Simulation summary

Crystal  Symmetry  Case  Theory  Site-averaged thallium 4f7/2 XPS binding energy calculated with a core hole [eV]  Span of 4f7/2 XPS binding energies over all thallium sites [eV]
TlSb2O6  P-31m  element: Tl  r2SCAN, with a core hole  116.01  0.00